When cubic ye'elimite (Ca4Al6O12(SO4)) (I-43m) is calculated with r2SCAN, the mean Bader charge (Ca) is 1.66 e, the mean Bader charge (Al) is 2.57 e, the mean Bader charge (S) is 4.09 e and the mean Bader charge (O) is -1.63 e.

We ran r2SCAN on CaY3S4 (I4/mmm) and found that its mean Bader charge (Ca) is 1.42 e, its mean Bader charge (Y) is 1.76 e and its mean Bader charge (S) is -1.67 e.